First-principles data

Au5BO4 (P-1) by r2SCAN meta-GGA -> net spin moment 0.00 μ_B/atom
Sr2WO4S (P-1) by r2SCAN meta-GGA -> ρ 5.19 g/cc, decomposition energy ΔEd (compound minus competing phases) 64 meV per atom, cohesion energy 5.95 eV/atom
TlCd2AuS4 (I4/m) by HSE06 hybrid DFT -> computed minimum vertical gap between the valence and conduction bands 1.31 eV
CuGe2Sb2 (P4/mmm) by r²SCAN+rVV10 -> formation energy per atom 0.22 eV/atom
monoclinic NaNiO2 by HSE06 hybrid DFT -> computed minimum vertical gap between the valence and conduction bands 2.38 eV
Rh3Si5 (C2/m), no spin by r2SCAN meta-GGA -> average volume per atom 15.0 Å^3/atom
HfTaMoSe6 (P312) by r²SCAN+rVV10 (remark: the magnetic order is undecided) -> net spin moment 0.02 μ_B/atom
SrCu(SO3)2 (C2/c) by r2SCAN meta-GGA -> net spin moment 0.00 μ_B/atom
Cu13Ta4Ni2WS20 (P-42m) by r²SCAN+rVV10 -> ρ 5.22 g/cc, decomposition energy ΔEd (compound minus competing phases) 24 meV per atom, cohesion energy 4.82 eV/atom, total density of states (TDOS) at EF 0.09 per eV per atom
HgAs2O6 (P-31m) by HSE06 hybrid DFT -> computed minimum vertical gap between the valence and conduction bands 3.52 eV
KTiF4 (Pnma) by r²SCAN+U -> B0 36 GPa
Cu3VS3 (Imm2) by r²SCAN+rVV10 -> average volume per atom 16.6 Å^3/atom